{"compound": "CaPd4P2", "space_group": "P42/mnm", "system": "(001) surface, 3.7 Å film", "method": "HSE06", "remark": "doubtful: it includes the strain energy of another functional's geometry", "surface energy [J/m²]": 1.11}
{"compound": "hexagonal Ca2Mg6Y", "space_group": "P6/mmm, No. 191", "system": "neutral vacancy on the magnesium sublattice (V(Mg)), 27 atoms per supercell, pure elements as reference", "method": "SevenNet-l3i5 (machine-learned potential)", "defect formation energy [eV]": 0.77}
{"compound": "tetragonal TiIr2Ga", "space_group": "P4/mmm, No. 123", "method": "LDA (VWN)", "density of states within about 0.4 eV of the Fermi level [states/eV per atom]": 0.569}
{"compound": "trigonal ScPdSi", "space_group": "P31m, No. 157", "system": "neutral scandium interstitial (Sc(i)), supercell size: 27 atoms", "method": "r2SCAN+SOC", "density of states within about 0.4 eV of the Fermi level [states/eV per atom]": 0.413}
{"compound": "MnRuIrGa", "space_group": "R3m", "method": "r²SCAN", "density of states within about 0.4 eV of the Fermi level [states/eV per atom]": 0.495, "largest spin moment on one atom [μB]": 3.521}
{"compound": "rhombohedral ZnSnF6", "space_group": "R-3, No. 148", "method": "sX-LDA", "computed band gap [eV]": 6.85}
{"compound": "Fe4Pd3Ni", "space_group": "C2/m", "system": "(010) surface, 6.8 Å film", "method": "HSE06", "net moment [μB per atom]": 1.86}
{"compound": "Ag2CuInSe4", "space_group": "I-42m", "system": "(100) surface, 7.1 Å film", "method": "optB88-vdW", "density of states within about 0.2 eV of the Fermi level [states/eV per atom]": 0.377}
{"compound": "cubic MnCo2Ge", "space_group": "Fm-3m, No. 225", "system": "cobalt-site arsenic (As(Co)), As doping level: 6.25%", "method": "PBEsol+DMFT", "largest lasting moment of a d shell in the paramagnet [μB]": 3.410, "largest instantaneous moment of a d shell [μB]": 3.589}
{"compound": "tetragonal In3Te", "space_group": "P4/mmm, No. 123", "system": "(110) surface, slab thickness = 8.3 Å", "method": "GGA-PBEsol", "work function [eV]": 4.30}
{"compound": "SnSi4Ge4C", "space_group": "Cm", "method": "r2SCAN+SOC", "remark": "doubtful: it includes the strain energy of another functional's geometry", "energy of formation [eV per atom]": 0.20}
{"compound": "tetragonal FeRh2Pt9", "space_group": "P4/mmm, No. 123", "system": "iron-site ruthenium (Ru(Fe)), 1 out of 4", "method": "r²SCAN", "remark": "doubtful", "net spin moment of the cell [μB]": 28.54}